Computed values

r2SCAN+D3(BJ) gives the Mg₆PtGa₂ (10-10) surface (P-62m, no. 189) (d_slab = 20.1 Å) a density of states N(E) averaged over approximately EF ± 0.2 eV of 0.376 states/eV per atom. DFT-LDA gives TaPt₂Pd (Pmmn, no. 59) a density of states N(E) averaged over approximately EF ± 0.2 eV of 0.441 states/eV per atom. BEEF-vdW predicts that the YMn₂Ge₂ (100) surface (I4/mmm, no. 139) (d_slab = 7.8 Å) has a density of states N(E) averaged over approximately EF ± 0.2 eV of 0.606 states/eV per atom, a degree of spin polarisation around EF of -10.30 % and a max. atomic spin moment ms of 2.926 Bohr magnetons. GGA-PBEsol gives the Ti₃Nb₂C₂N₃ (110) surface (I4/mmm, no. 139) (d_slab = 8.6 Å) a density of states N(E) averaged over approximately EF ± 0.2 eV of 0.422 states/eV per atom. GGA-PBEsol gives the Co₄PdNi (010) surface (Amm2, no. 38) (d_slab = 5.1 Å) a density of states N(E) averaged over approximately EF ± 0.2 eV of 1.246 states/eV per atom, a degree of spin polarisation around EF of -70.89 % and a max. atomic spin moment ms of 1.971 Bohr magnetons. r2SCAN+D3(BJ) predicts that the Sc₆PAs₅ (010) surface (C2/m, no. 12) (d_slab = 11.4 Å) has a density of states N(E) averaged over approximately EF ± 0.2 eV of 0.211 states/eV per atom. GGA-PBEsol gives a (100)-oriented film of Zr₂Sn (thickness of about 8 Å, with substitution of the outermost Sn by Pb) a density of states N(E) averaged over approximately EF ± 0.2 eV of 1.298 states/eV per atom. HSE12 predicts that the Cr₂GaC (11-20) surface (R-3m, no. 166) (d_slab = 5.7 Å) has a density of states N(E) averaged over approximately EF ± 0.2 eV of 0.157 states/eV per atom, a degree of spin polarisation around EF of 4.36 % and a max. atomic spin moment ms of 2.756 Bohr magnetons. GGA-PBEsol gives UIr₂Si₂ (P4/nmm, no. 129) (remark: not the ground state) a density of states N(E) averaged over approximately EF ± 0.2 eV of 1.549 states/eV per atom, a degree of spin polarisation around EF of 69.42 % and a max. atomic spin moment ms of 1.129 Bohr magnetons. Experimentally, it has an ordered moment of 0.1 μB (CaBe2Ge2 type, for U, neutron diffraction). HISS gives the Ti₅Ni₇ (10-10) surface (P-3m1, no. 164) (d_slab = 12.4 Å) a density of states N(E) averaged over approximately EF ± 0.2 eV of 0.553 states/eV per atom. WC predicts that Y₅SnS₄ (I4/m, no. 87) has a density of states N(E) averaged over approximately EF ± 0.2 eV of 0.412 states/eV per atom. r²SCAN gives a (110)-oriented film of MgZr₂Pt (thickness of about 12 Å, with substitution of the outermost Mg by Cd) a density of states N(E) averaged over approximately EF ± 0.2 eV of 0.634 states/eV per atom. r²SCAN predicts that a (101)-oriented film of TaAs₂ (thickness of about 10 Å, with substitution of the outermost As by Si) has a density of states N(E) averaged over approximately EF ± 0.2 eV of 0.381 states/eV per atom. r²SCAN predicts that the (110) surface of Sr2AgGa (P4/mmm) (8.1 Å film) (remark: doubtful) has a density of states N(E) averaged over approximately EF ± 0.2 eV of 0.917 states/eV per atom. GGA-PBEsol predicts that the ZrCuSn (11-20) surface (P6₃mc, no. 186) (d_slab = 4.4 Å) has a density of states N(E) averaged over approximately EF ± 0.2 eV of 0.861 states/eV per atom. GGA-PBEsol gives the Mg₃Y₂Co₂ (100) surface (Cmmm, no. 65) (d_slab = 3.7 Å) a density of states N(E) averaged over approximately EF ± 0.2 eV of 0.953 states/eV per atom, a degree of spin polarisation around EF of -27.95 % and a max. atomic spin moment ms of 1.097 Bohr magnetons. rVV10 predicts that a free-standing 2D crystal of HfZrTaS₆ (P312, no. 149) (1-layer slab) has a density of states N(E) averaged over approximately EF ± 0.2 eV of 0.448 states/eV per atom. r2SCAN+SOC predicts that the TiPt₂ (010) surface (Immm, no. 71) (d_slab = 11.3 Å) has a density of states N(E) averaged over approximately EF ± 0.2 eV of 0.828 states/eV per atom. r2SCAN+rVV10 gives the (110) surface of NbPdSi (Pnma) (9.7 Å film) a density of states N(E) averaged over approximately EF ± 0.2 eV of 0.610 states/eV per atom. vdW-DF3-opt1 predicts that AgInBi (Immm, no. 71) has a density of states N(E) averaged over approximately EF ± 0.2 eV of 0.429 states/eV per atom. GGA-PBEsol gives RuRh₂Pd (R-3m, no. 166) a density of states N(E) averaged over approximately EF ± 0.2 eV of 1.017 states/eV per atom and an average electron speed at the Fermi level of 5.049 10⁵ m/s. HSE gives the ZrTiSi₄ (100) surface (Pmma, no. 51) (d_slab = 3.6 Å) (remark: doubtful) a density of states N(E) averaged over approximately EF ± 0.2 eV of 0.423 states/eV per atom. HSE gives Ba₂IrO₄ (I4/mmm, no. 139) a density of states N(E) averaged over approximately EF ± 0.2 eV of 0.410 states/eV per atom. r2SCAN+D3(BJ) predicts that a free-standing 2D crystal of ZrVTe₄ (P2/m, no. 10) (2-layer-thick film) (remark: doubtful) has a density of states N(E) averaged over approximately EF ± 0.2 eV of 0.361 states/eV per atom and a degree of spin polarisation around EF of 45.60 %.